Calculations on a random distribution of interstitial oxygen in TiSi [Pnma, #62] (concentration of 6.2 per 100 host sites) with LDA on PBEsol geometries yield a N(E_F) of 0.39 states/(eV atom).

With r2SCAN, we obtain for an O atom (bonded to 1 In, 1 Ga and 1 Zn at 1.83 to 2.07 Å) in low-density a-InGaZnO4 model with ρ = 5.24 g·cm⁻³ (quenched sample no. 5, free of defects) (remark: such values missed their lab check; a learned potential made the glass) a ¹⁷O quadrupolar coupling constant C_Q of 5.01 MHz and a quadrupole asymmetry parameter η of 0.32.

With PBEsol, we obtain for the band of the bend of CH bonded to three C (the lower in wavenumber of 2 such; 8 modes per cell) on diamond(100)-(2×1), with one H on each dimer atom (1.0 nm² cell) (remark: not checked against measurements; less sure, as it couples to atoms that were held; rough, from few k-points) an in-plane IR intensity per cell (x + y) of 0.2 km/mol.

With transition-state theory on HSE06-D3(BJ)//r2SCAN+rVV10, we obtain for 1,2-ethanedithiol adsorbed on NH2/NH-terminated amorphous Si3N4 (4.3 NH2/nm², 4.3 NH/nm²) (1.16 nm² surface unit cell, gas-phase pressure of 10 Pa) (remark: not checked against measurements; one patch of a glass that a learned potential made; the slab has a lower form) a log10 of the equilibrium fractional coverage of the molecular (non-dissociated) precursor state at 250 °C, ignoring its reactions of -4.3.

Calculations on an Al atom occupying a Sn lattice site neighboring a vacant O site in cassiterite (SnO2) (charge +2, spin 1/2, about Cs symmetry, nucleus: Sn with 6 O at 2.04 to 2.13 Å, 4.61 Å from the atom with the most spin, mean of 2 alike) with DD-PBE0 on HSE06 geometries (remark: the isotropic part lacks core polarization) yield an isotropic ¹¹⁹Sn hyperfine coupling constant A_iso of 28.8 MHz and an anisotropic part (A∥ − a)/2 of the ¹¹⁹Sn hyperfine interaction of -2.18 MHz.

Calculations on Zn at the coincidence interface of Cu(111) with Ti-terminated TiN(111) (substituting for Cu 1.1 Å from the interface plane, one solute atom per 0.66 nm², matched at 4:3 surface cells, rotated by 30°, TiN strained by -2.4% and -2.4%) with r2SCAN (remark: not checked against measurements; an idealized interface, with no sites tried inside the TiN) yield an E_seg vs. substitutional solute in bulk Cu (E_seg < 0: segregation favored) of -0.08 eV.

With LAK on r2SCAN geometries, we obtain for a Ga atom (bonded to 5 O; 3.99 Å from the defect) at interstitial H (charge -1; as H on metal; nearest metals Zn at 1.6 Å, In at 2.0 Å, In at 3.3 Å, Ga at 3.4 Å and In at 3.6 Å) in amorphous oxide with a metal composition of In:Ga:Zn = 2:2:1 (remark: such values missed their lab check; a learned potential made the glass; usually not the lowest form at this charge; includes a lasting rearrangement of the glass) a ⁷¹Ga quadrupole coupling C_Q (eQV_zz/h) of -14.7 MHz.

With r2SCAN+rVV10//rev-vdW-DF2, we obtain for CH2C(C)O/Pt(111) (remark: the same calculation in rev-vdW-DF2 missed its lab check) a formation energy taking CH4(g), H2O(g) and H2(g) as reference states of 4.12 eV.

With LDA on r2SCAN+rVV10 geometries, we obtain for a freestanding (110)-oriented tetragonal Hf0.5Zr0.5O2 (P42/nmc) thin film with a thickness of 6 cation layers (alternating Hf/Zr planes, NH replacing O at a coverage of 1 per 26 Å² per side, indexed to a 3.6 × 3.6 × 5.2 Å cell) (remark: not checked against measurements; it may have no barrier to the lower form; only metastable) a surface energy γ (mean of both faces, relative to the crystal and free NH3 and H2O at 0 K) of 2.68 J/m², an excess energy over the bulk monoclinic (P21/c) polymorph and free NH3 and H2O molecules at 0 K of 816.7 meV per cation and an E_sub per O replaced by NH (referenced to the clean slab, NH3 consumed, H2O formed, negative if favored) of 0.810 eV.

Calculations on W on the Si site at the Σ11 (113)[1-10] symmetric tilt grain boundary in fluorite CoSi2 (1 solute atom per 0.94 nm²) with r2SCAN (remark: not checked against measurements) yield a min E_seg vs. substitutional solute in bulk CoSi2 (E_seg < 0: segregation favored) of -0.26 eV.

Calculations on the reaction 6 Al(CH3)3(g) + 1/2 [ScBr3]2(g) → Al3Sc(s) + 3 AlBr(g) + 18 CH3(g) with rev-vdW-DF2 (remark: this method missed its lab check, putting depositions too far uphill) yield a reaction energy without zero-point or thermal corrections of 36.78 eV, a free energy change of the reaction at 200 °C, 1 bar of each gas of 25.95 eV, a free energy change of the reaction at 300 °C, 1 bar of each gas of 24.03 eV and a free energy change of the reaction at 400 °C, 1 bar of each gas of 22.14 eV.

With HSE06 (relaxed in HSE06), we obtain for one Cl atom replacing one O atom in amorphous In-Ga oxide (In:Ga atomic ratio 1:1) (where the host O had one 2.02 Å bond to Ga and three bonds to In of 2.09, 2.17 and 2.33 Å) (remark: a learned potential made the glass; not checked against measurements; one site in one model; the ion has left its site, so it's more like an interstitial near a neutral vacancy) a (-1/+1) thermodynamic transition level below the conduction band edge of -0.07 eV.

With PBEsol, we obtain for WSi2 [I4/mmm, #139] (C11b-type structure, fully relaxed shear deformation in the (001)[110] system) (remark: not checked against measurements) a shear strain (engineering) at peak stress of 28 %.

Calculations on a Mg atom occupying an Al lattice site in ordered Sc0.125Al0.875N [Cm, #8] (atomically ordered alloy, substitution at the 2a Wyckoff site, 4 neighbouring N atoms, average site–N distance 1.91 Å, atoms exchanged with the pure elements) with rev-vdW-DF2 with HSE06 band edges (remark: not checked against measurements) yield a formation energy ΔE_f with the Fermi level at the center of the bandgap of 1.58 eV and a most stable charge state with the Fermi level at midgap of -1 e.

With HSE06, we obtain for interstitial C in rhombohedral YOF [R-3m] (remark: a lower state may be missing; this method missed its lab check on levels) a PL band width W(300 K) for hole capture by the +1 state of 0.90 eV.

Calculations on Si(CH3)2(OC(CH3)(CHC(CH3)(O))) adsorbed on the Ru(0001) surface with rev-vdW-DF2 yield a shortest O–Ru bond length between adsorbate and surface of 2.04 Å, a shortest C–Ru bond length between adsorbate and surface of 2.20 Å, a shortest Si–Ru bond length between adsorbate and surface of 2.38 Å, a longest C–C bond in the adsorbed species of 1.52 Å, a longest carbon-oxygen bond length in the adsorbate of 1.46 Å and an intramolecular O–Si bond length of the adsorbed species of 1.76 Å.

With PBE0-D3(BJ)//ωB97X-D3(BJ), we obtain for the gas-phase dissociative ionization e⁻ + Al(nPr)Cl2 → Al(nPr)Cl + Cl⁺ + 2 e⁻ (remark: not checked against measurements) a thermochemical threshold at 0 K of 17.93 eV.

With r2SCAN-D4//ωB97X-D3(BJ), we obtain for gaseous Mo(NH2O)(OH)Cl2 (remark: the singlet is spin-contaminated, so the true gap may be twice this) a singlet–triplet splitting E(S) − E(T) of 40.3 kJ mol⁻¹.

Calculations on C on O's site next to Si on Hf's site in monoclinic HfO2 [P21/c] (charge +3, spin 1/2, on the O site with 3 Hf at a mean 2.08 Å, about C1 symmetry, nucleus: Hf with 7 O at 2.04 to 2.42 Å, 3.2 Å from the atom with the most spin) with HSE06 (remark: the isotropic part lacks core polarization) yield a hafnium-177 hyperfine interaction tensor eigenvalue closest to zero of 39.1 MHz, a hafnium-177 hyperfine interaction tensor eigenvalue with the middle absolute value of 39.3 MHz and a ¹⁷⁷Hf A-tensor eigenvalue of largest magnitude of 47.3 MHz.

Calculations on aqueous-phase Si–N bond rupture by the F⁻ ion at a corner Si(NH2)-NH linkage (silicon nitride modelled as a Si4(NH)6 cage with H on its other corners) (with 3 extra explicit water molecules and 1 M etchant, via an associative route) with ωB97M-V/SMD//B3LYP-D4 (remark: this method missed its lab check; the change with temperature is unreliable; ωB97M-V's Si-N barriers are far below those from measured etch rates) yield a Gibbs free energy barrier at 80 °C (largest rise from the reactants or any preceding minimum) of 67.7 kJ mol⁻¹ and a decadic logarithm of the Eyring–Polanyi rate per bond in s⁻¹ at 80 °C with etchant at 1 mol dm⁻³ of 2.9.

Calculations on cyclo-CCCH(O)CHCHCH adsorbed on Ir(211) with rev-vdW-DF2 yield a net adsorbate charge (Bader partitioning of the electron density) of -0.82 e, an adsorbate-induced work function change, one adsorbate per 1.09 nm² of -0.67 eV and a highest-frequency harmonic mode of the adsorbate of 3087 cm⁻¹.

Calculations on SiH2(NMe2)2 adsorbed on TiN(111), with a full layer of NH in the places of the next N (adsorbed without dissociation, 1.08/nm²) with rev-vdW-DF2 (remark: not checked against measurements; an idealized termination) yield an adsorption energy E_ads (negative = exothermic) of -0.47 eV.

With PBEsol on rescaled r2SCAN geometries, we obtain for a free-standing 0.75 nm diameter [100] nanowire of Mo [Im-3m] (9 atoms per repeat) (remark: functionals differ widely on its moments) a N(E_F) of 1.45 states/(eV atom).

Calculations on HNEt2 adsorbed on Si0.5Ge0.5(100)-(2×1), with one H on each dimer atom (adsorbed without dissociation, 0.82/nm²) with ωB97M-V//r2SCAN+rVV10 (remark: not checked against measurements; one random arrangement of the alloy) yield an adsorption energy E_ads (negative = exothermic) of -0.46 eV.